{"formula": "BaMnFeP₂", "sg": "I-4m2", "xc": "BEEF-vdW", "remark": "doubtful", "net magnetic moment μ [μB per atom]": 0.21}
{"formula": "LaNiP", "sg": "P6₃/mmc", "xc": "DFT-r2SCAN", "lattice constant a [Å]": 4.012, "unit cell dimension c [Å]": 16.50}
{"formula": "Fe₇Pt₆Pd", "sg": "P4/mmm", "xc": "DFT-PBEsol", "lattice constant a [Å]": 2.690, "unit cell dimension c [Å]": 25.95}
{"formula": "Y2Pd2Al", "sg": "P4/mbm", "xc": "r2SCAN+SOC", "remark": "doubtful: it includes the strain energy of another functional's geometry", "heat of formation [eV/atom]": -0.86}
{"formula": "Pt₅Au₄", "sg": "I4/mmm", "case": "neutral Au vacancy defect, supercell size: 27 atoms", "xc": "DFT-PBEsol", "electronic DOS in a window of about ±0.4 eV centered on the Fermi energy [states/eV per atom]": 1.058}
{"formula": "Y₈SiBi₃Te₄", "sg": "R-3m", "case": "neutral Te vacancy defect (site 1 of 2), relative to the pure elements, supercell of 32 atoms", "xc": "DFT-PBEsol", "ΔEf [eV]": 3.85}
{"formula": "TaNb₂Si₂", "sg": "P4/mbm", "case": "neutral Ta vacancy defect, relative to the pure elements, supercell of 30 atoms", "xc": "r2SCAN+D3(BJ)+SOC", "ΔEf [eV]": 2.50}
{"formula": "cubic zinc sulphide", "case": "Ir incorporated on the Zn sublattice, on 1 of 16 sublattice sites", "xc": "vdW-DF2", "energy of substitution [eV]": 3.38}
{"formula": "ordered Nb₂CSi₀.₅Ge₀.₅ (11-20) surface", "sg": "P-6m2", "case": "slab thickness = 6.4 Å", "xc": "HISS", "vacuum work function [eV]": 4.03}
{"formula": "AlB2-type scandium diboride", "case": "Ru incorporated on the Sc sublattice, on 1 of 8 sublattice sites", "xc": "r2SCAN+D3(BJ)-ATM", "energy of substitution [eV]": 1.28}
{"formula": "W₄IrRh₃Ni₁₆", "sg": "P-43m", "xc": "MACE-MPA-0 (machine-learned potential)", "heat of formation [eV/atom]": -0.08}
{"formula": "Ti2Si", "sg": "P63/mmc", "xc": "DFT-HSE06", "remark": "doubtful: it includes the strain energy of another functional's geometry", "heat of formation [eV/atom]": -0.69}
{"formula": "TiNb₃CN₃ (11-20) surface", "sg": "R3m", "case": "slab thickness = 6.2 Å", "xc": "DFT-HSE06", "vacuum work function [eV]": 3.45}
{"formula": "NaInGe₂O₆ pyroxene", "case": "neutral F at an interstitial site, supercell size: 40 atoms", "xc": "DFT (LDA)", "remark": "doubtful", "calculated maximum gap around the Fermi energy [eV]": 1.849}
{"formula": "YIr₃AlB", "sg": "P6₃/mmc", "xc": "WC", "electronic DOS in a window of about ±0.4 eV centered on the Fermi energy [states/eV per atom]": 0.465}
{"formula": "Li₂ScMnSe₄", "sg": "P2/m", "case": "As incorporated on the Se sublattice (next to 3 Li, 2 Mn and 1 Sc), on 1 of 16 sublattice sites", "xc": "PBEsol+DMFT", "maximum dynamically screened moment of a d shell in the paramagnetic state [μ_B]": 4.130, "largest equal-time local magnetic moment of any d shell [μ_B]": 4.221}
{"formula": "TiV₂Mn", "sg": "Immm", "case": "neutral Mn vacancy defect, relative to the pure elements, supercell of 36 atoms", "xc": "DFT-PBEsol", "ΔEf [eV]": 2.55}
{"formula": "Be2ZnTe3", "sg": "Cc", "case": "(010) surface, 12.2 Å film", "xc": "r2SCAN+rVV10", "calculated band gap [eV]": 2.18}
{"formula": "ThNCl (thorium nitride chloride)", "sg": "P4/nmm", "case": "(100)-oriented surface, slab thickness = 12.1 Å", "xc": "DFT-PBEsol", "E_vac − E_VBM [eV]": 4.55}
{"formula": "LiCoC₄O₄", "sg": "P-43m", "case": "B incorporated on the C sublattice, 12.5% B substitution", "xc": "DFT-PBEsol", "M_tot per cell [μ_B]": 1.001, "highest spin magnetic moment among all atomic sites [μ_B]": 0.398}
{"formula": "O1-NiO2", "sg": "P-3m1", "case": "Be substituting for Ni, 1 in 9", "xc": "SCAN+rVV10", "M_tot per cell [μ_B]": 2, "highest spin magnetic moment among all atomic sites [μ_B]": 0.293}
{"formula": "Mg₃Ni₂In₂", "sg": "R-3m", "xc": "PET-OMat-S (machine-learned potential)", "heat of formation [eV/atom]": -0.17}
{"formula": "Sb₂Te₃ (antimony(III) telluride)", "case": "freestanding sheet", "xc": "DFT-PBEsol", "E_vac − E_VBM [eV]": 4.96}
{"formula": "Fe6Ga2Al", "sg": "C2/m", "case": "neutral Al-on-Ga antisite, 27-atom cell, from the pure elements", "xc": "BEEF-vdW", "remark": "doubtful: it includes the strain energy of another functional's geometry", "ΔEf [eV]": -0.35}